Computed values

rhombohedral GaGeSe (0001) (space group R-3m); r²SCAN; VBM depth below vacuum 5.18 eV
YTa3N6 (space group P21/m); r²SCAN+rVV10; magnetic moment 0.00 μ_B/atom
rhombohedral Ti3N2 (space group R-3c); GGA-PBEsol; bulk modulus K 244 GPa
L12 TiPd3 (space group Pm-3m); r²SCAN; magnetic moment 0.00 μ_B/atom
orthorhombic Tl5Nb2S4Br9 (space group Immm); HSE06; calculated direct band gap 2.62 eV
La3AlTe6 (space group Cmc21), (021) surface; r²SCAN; surface energy 0.38 J/m^2
tetragonal BaAg2Ge2 (space group I4/mmm); GGA-PBEsol; magnetic moment 0.00 μ_B/atom
orthorhombic MnPd3Ge2 (111) (space group Pnma); r²SCAN; electron work function 4.43 eV
tetragonal ordered Mg0.75Cd0.25S (114) (space group P-4m2); r²SCAN+rVV10; surface energy 0.72 J/m^2
orthorhombic ordered W0.5Mo0.5O2 (space group Cmmm); r²SCAN+U; density 8.08 g/cc; formation energy ΔE_cp relative to the most competing phases -52 meV atom⁻¹
Sr2Y2O5 (space group Cmcm); r²SCAN; density 5.16 g/cc; formation energy ΔE_cp relative to the most competing phases 42 meV atom⁻¹; energy of cohesion 6.33 eV/atom
tetragonal CaNi4P3 (space group P4/mmm); r²SCAN; average volume per atom 13.2 Å^3/atom
trigonal BiGeTe3 (space group P-31m); rev-vdW-DF2; density 6.50 g/cc; formation energy ΔE_cp relative to the most competing phases 14 meV atom⁻¹
VCrIr2 (space group P4/mmm), (111) surface; r²SCAN; surface energy 2.36 J/m^2
rhombohedral Li12Ag6In (02-21) (space group R-3); r²SCAN; surface energy 0.67 J/m^2
monoclinic Zr2CoAs (100) (space group P2_1/m); r²SCAN; electron work function 3.86 eV
Ba2Mg5Pb3 (space group Ibam); r²SCAN; average volume per atom 30.8 Å^3/atom
cubic Sc3NbO (space group Pm-3m); r²SCAN; magnetic moment 0.21 μ_B/atom
tetragonal Sr2RhO4 (space group I4_1/acd), neutral Va_O center; r²SCAN; change in total cell magnetization due to one vacancy 0.02 Bohr magnetons
orthorhombic BiCuTe2 (space group Pnma); HSE06; calculated direct band gap 1.09 eV; calculated E_gap with SO coupling 0.42 eV
monoclinic Hf2TiN2 (space group C2/m); r²SCAN; average volume per atom 13.0 Å^3/atom
rhombohedral Rh3TlPbS2 (space group R-3m); HSE06; calculated VBM–CBM gap 0.00 eV
tetragonal YPdIn5 (space group P4/mmm); r²SCAN; bulk modulus K 71 GPa
hexagonal KDy3S4 (space group P6_3/mmc); r²SCAN; density 5.87 g/cc; formation energy ΔE_cp relative to the most competing phases 10 meV atom⁻¹; DOS at the Fermi level 0.32 per eV per atom
rhombohedral LaIr3 (10-11) (space group R-3m); r²SCAN; surface energy 1.80 J/m^2
InSbSe3 (space group Cmc21); r²SCAN+rVV10; average volume per atom 29.0 Å^3/atom
orthorhombic NbNiSi (210) (space group Pnma), non-spin-polarized; r²SCAN; surface energy 2.35 J/m^2
α-LiAlO2; HSE06; calculated VBM–CBM gap 8.50 eV
orthorhombic NaGdTiO4 (space group Pbcm); r²SCAN; average volume per atom 12.6 Å^3/atom
eta2-CuAl (space group C2/m); r²SCAN; calculated VBM–CBM gap 0.00 eV; vs experiment: band gap = 0 eV (metallic, no gap)
monoclinic BaGaBi2 (space group C2/c); r²SCAN; E_f -0.58 eV/atom
orthorhombic Y3Cu4Ge4 (space group Immm); r²SCAN; shear elastic modulus 74 GPa; Young's modulus E 180 GPa